Task: estimate the GGA-PBEsol result for tetragonal SrRhNiGa2 (space group I-4m2).
Answer: elastic constant C33 105.4 GPa, elastic constant C44 46.47 GPa, Poisson's ratio (Hill average) 0.281, longitudinal speed of sound in a polycrystal 4.347 km/s, transverse speed of sound in a polycrystal 2.397 km/s and elastic Debye temperature 302.8 K

Task: estimate the GGA-PBEsol result for hexagonal Sr2Pt3Zn6 (space group P-62m).
Answer: elastic constant C33 86.91 GPa, elastic constant C44 22.96 GPa, Poisson's ratio (Hill average) 0.346, longitudinal speed of sound in a polycrystal 3.393 km/s, transverse speed of sound in a polycrystal 1.647 km/s and elastic Debye temperature 205.9 K

Task: estimate the GGA-PBEsol result for rhombohedral Y2PTe (space group R-3m).
Answer: elastic constant C33 126.4 GPa, elastic constant C44 65.49 GPa and Poisson's ratio (Hill average) 0.241

Q: What does r²SCAN give for trigonal InNO2 (space group P3_121)?
A: The elastic constant C33 is 38.66 GPa, the elastic constant C44 is 7.54 GPa, the Poisson's ratio (Hill average) is 0.341, the longitudinal speed of sound in a polycrystal is 2.729 km/s, the transverse speed of sound in a polycrystal is 1.341 km/s and the elastic Debye temperature is 180.1 K.

Task: estimate the GGA-PBEsol result for hexagonal YNi6Ge6 (space group P6/mmm).
Answer: elastic constant C33 368.0 GPa, elastic constant C44 65.94 GPa, Poisson's ratio (Hill average) 0.303, longitudinal speed of sound in a polycrystal 5.487 km/s, transverse speed of sound in a polycrystal 2.914 km/s and elastic Debye temperature 407.6 K

Q: What does GGA-PBEsol give for tetragonal Ta6CrRu (space group I4/mmm)?
A: The elastic constant C33 is 337.5 GPa, the elastic constant C44 is 95.47 GPa, the Poisson's ratio (Hill average) is 0.324, the longitudinal speed of sound in a polycrystal is 4.747 km/s, the transverse speed of sound in a polycrystal is 2.422 km/s and the elastic Debye temperature is 318.9 K.

Q: What does rVV10 give for rhombohedral Sn3TeSe8 (space group R-3m)?
A: The elastic constant C33 is 31.53 GPa, the elastic constant C44 is 8.36 GPa and the Poisson's ratio (Hill average) is 0.292.

Q: What does GGA-PBEsol give for SrCa2Zn2Si2 (space group R-3m)?
A: The elastic constant C33 is 51.57 GPa, the elastic constant C44 is 13.90 GPa, the Poisson's ratio (Hill average) is 0.226, the longitudinal speed of sound in a polycrystal is 4.778 km/s, the transverse speed of sound in a polycrystal is 2.843 km/s and the elastic Debye temperature is 318.3 K.

Q: What does GGA-PBEsol give for rhombohedral Ta7Ir6 (space group R-3m)?
A: The elastic constant C33 is 520.9 GPa, the elastic constant C44 is 99.37 GPa, the Poisson's ratio (Hill average) is 0.298, the longitudinal speed of sound in a polycrystal is 4.951 km/s, the transverse speed of sound in a polycrystal is 2.657 km/s and the elastic Debye temperature is 349.2 K.

Q: What does GGA-PBEsol give for tetragonal W6Mo (space group I4/mmm)?
A: The elastic constant C33 is 537.3 GPa, the elastic constant C44 is 141.9 GPa, the Poisson's ratio (Hill average) is 0.296, the longitudinal speed of sound in a polycrystal is 5.336 km/s, the transverse speed of sound in a polycrystal is 2.873 km/s and the elastic Debye temperature is 381.8 K.

Q: What does HSE give for V5Ga2Si (space group I4/mcm)?
A: The elastic constant C33 is 304.2 GPa, the elastic constant C44 is 75.54 GPa and the Poisson's ratio (Hill average) is 0.289.

Q: What does GGA-PBEsol give for tetragonal VPd3Cu2 (space group P4/mmm)?
A: The elastic constant C33 is 236.3 GPa, the elastic constant C44 is 113.2 GPa, the Poisson's ratio (Hill average) is 0.335, the longitudinal speed of sound in a polycrystal is 5.297 km/s, the transverse speed of sound in a polycrystal is 2.637 km/s and the elastic Debye temperature is 372.6 K.

Q: What does GGA-PBEsol give for tetragonal Y3Ru2Ni (space group P4/mmm)?
A: The elastic constant C33 is 192.1 GPa, the elastic constant C44 is 38.83 GPa, the Poisson's ratio (Hill average) is 0.312, the longitudinal speed of sound in a polycrystal is 4.786 km/s, the transverse speed of sound in a polycrystal is 2.500 km/s and the elastic Debye temperature is 313.2 K.

Task: estimate the GGA-PBEsol result for Pt4NiAu (space group P4/mmm).
Answer: elastic constant C33 288.8 GPa, elastic constant C44 80.50 GPa, largest spin moment on one atom 0.686 μB, Poisson's ratio (Hill average) 0.376, longitudinal speed of sound in a polycrystal 4.172 km/s and transverse speed of sound in a polycrystal 1.858 km/s

Q: What does GGA-PBEsol give for tetragonal Ti3WRu2 (space group P4/mmm)?
A: The elastic constant C33 is 374.3 GPa, the elastic constant C44 is 95.22 GPa, the Poisson's ratio (Hill average) is 0.305, the longitudinal speed of sound in a polycrystal is 5.978 km/s, the transverse speed of sound in a polycrystal is 3.166 km/s and the elastic Debye temperature is 431.1 K.

Task: estimate the r²SCAN result for tetragonal AgCuAl2Te4 (space group I-42m).
Answer: elastic constant C33 70.45 GPa, elastic constant C44 28.08 GPa, Poisson's ratio (Hill average) 0.321, longitudinal speed of sound in a polycrystal 3.922 km/s, transverse speed of sound in a polycrystal 2.016 km/s and elastic Debye temperature 218.9 K